[DFT (LDA)] Ti3CN2 (P2_1/m), (100)-oriented surface, film thickness 10.5 Å: WF = 4.02 eV
[DFT-PBEsol] TaSeTe (R3m), two-dimensional (2D) nanosheet, 4L (remark: doubtful): WF = 5.29 eV
[DFT-PBEsol] Fe2Co (Fmmm), (010)-oriented surface, film thickness 9.9 Å: WF = 5.02 eV
[DFT-PBE] Co3Ge2 (P-6m2), (11-20)-oriented surface, film thickness 7.9 Å: WF = 4.80 eV
[PW91] TiZrC2 (P4/mmm), (110) surface, 15.9 Å film: WF = 3.93 eV
[DFT-PBE] ordered Ga0.5Al0.5Sb (Cm), (010)-oriented surface, film thickness 5.6 Å: WF = 4.34 eV
[DFT-PBE] theta-Al2Cu (I4/mcm), (101)-oriented surface, film thickness 5.7 Å: WF = 4.43 eV
[DFT-PBE] heazlewoodite (Ni3S2), (0001)-oriented surface, film thickness 14.0 Å: WF = 5.25 eV
[DFT-r2SCAN] RuNiGe2 (P21), (100) surface, 14.3 Å film: WF = 4.46 eV
[PBE+D3(BJ)] YInCl2 (R3m), two-dimensional (2D) nanosheet, 1-layer slab (remark: doubtful): WF = 4.60 eV
[DFT-r2SCAN] Fe3MnPtNi (P4mm), (110)-oriented surface, film thickness 7.2 Å (remark: doubtful): WF = 4.65 eV
[DFT-PBE] SnPS3, Bi_Sn in a sheet, site fraction 1/6: WF = 4.39 eV
[DFT-PBE] ScMnNi2P2 (Pmc21), (010) surface, 6.9 Å film: WF = 2.72 eV
[DFT-PBE] L12 LaPd3 (Pm-3m), (111) surface, 12.2 Å film: WF = 3.63 eV
[RPBE] hexagonal MoP, (11-20)-oriented surface, film thickness 4.8 Å: WF = 4.60 eV
[DFT-r2SCAN] NbWMo (Fmm2), (010)-oriented surface, film thickness 6.8 Å: WF = 4.75 eV
[DFT-PBE] arsenopyrite (FeAsS), (001)-oriented surface, film thickness 5.3 Å (remark: doubtful): WF = 4.88 eV
[DFT-r2SCAN] HfZrTi4N6 (C2/m), (100)-oriented surface, film thickness 4.6 Å: WF = 3.34 eV
[DFT-PBE] CoCdAs (P4/nmm), (100)-oriented surface, film thickness 10.0 Å (remark: doubtful): WF = 4.31 eV
[DFT-PBEsol] ordered Hf0.5Ti0.5N (Pmmn), (010)-oriented surface, film thickness 6.6 Å: WF = 2.48 eV
[vdW-DF-cx] TaNI (P3m1), sheet, 1 layer: WF = 3.81 eV
[HSEsol] BiSbTe3, neutral Bi vacancy in a sheet, 20-atom cell (remark: doubtful): WF = 5.50 eV
[DFT-PBE] TiVGe2 (Imm2), (100) surface, 9.5 Å film: WF = 3.98 eV
[DFT-r2SCAN] Fe3Co (Cmmm), (010)-oriented surface, film thickness 8.1 Å: WF = 4.89 eV
[DFT-PBE] Hf3S2Se2Te2, neutral v_Hf (next to 1 S, 3 Se and 2 Te) in a sheet, 27-atom host supercell: WF = 5.67 eV
[DFT-PBEsol] CrB-type CaSi (Cmcm), (001)-oriented surface, film thickness 3.9 Å: WF = 2.83 eV
[DFT-PBEsol] MgScPtSi (P6_3mc), (10-10)-oriented surface, film thickness 3.7 Å: WF = 2.99 eV
[DFT (LDA)] MoGeSi (Pmn2_1), (100)-oriented surface, film thickness 3.4 Å: WF = 4.56 eV
[DFT (LDA)] δ′-NbN, (10-10)-oriented surface, film thickness 10.2 Å: WF = 3.99 eV [experiment: NbN (phase not stated): work function 3.92 eV]
[DFT-PBE] IrPd (R-3m), (11-20)-oriented surface, film thickness 9.5 Å: WF = 4.81 eV
[DFT-PBE] Ta3B4 (Immm), (010)-oriented surface, film thickness 6.5 Å: WF = 4.62 eV
[WC] GeSiCSn (R3m), (11-20) surface, 9.4 Å film: WF = 4.54 eV